Crystal & Symmetry & Case & Functional & Mean lattice thermal conductivity at 300 K by the Boltzmann equation in a learned potential [W/(m K)] & Lattice thermal conductivity in its best direction at 300 K by the Boltzmann equation in a learned potential [W/(m K)] & Lattice thermal conductivity in its worst direction at 300 K by the Boltzmann equation in a learned potential [W/(m K)] & Ratio of the best direction's lattice thermal conductivity to the worst's at 300 K by the Boltzmann equation in a learned potential & Mean lattice thermal conductivity with one isotope of each element at 300 K by the Boltzmann equation in a learned potential [W/(m K)] & Mean width of the phonons, as a share of their frequency, at 300 K by the Boltzmann equation in a learned potential [%] \\
\hline
RhBaLiS$_{3}$ & Cmcm & temperature: 300 & Boltzmann equation in PET-MAD, on a structure that the potential relaxed and DFT didn't & 7.01 & 10.33 & 4.51 & 2.29 & 7.07 & 1.3 \\
PtB$_{2}$S$_{4}$ & I4/m & temperature: 300 & Boltzmann equation in PET-MAD, on a structure that the potential relaxed and DFT didn't & 45.33 & 53.68 & 41.15 & 1.30 & 46.79 & 0.4 \\